Simulation summary

SrMgIrGe₂ in I4̄m2, #119, neutral native germanium interstitial, supercell of 25 atoms / HSE06 / density of states N(E) averaged over approximately EF ± 0.4 eV: 0.357 states/eV per atom